rev-vdW-DF2 gives the TaBr₅ adsorbate on the Si termination of TaSi₂(101̄2) with an existing CH₃ adlayer (6.5 CH₃ nm⁻²) (1.53 nm² cell) (remark: the surface itself rearranges) a longest Ta-Br bond length in the adsorbate of 2.52 Å.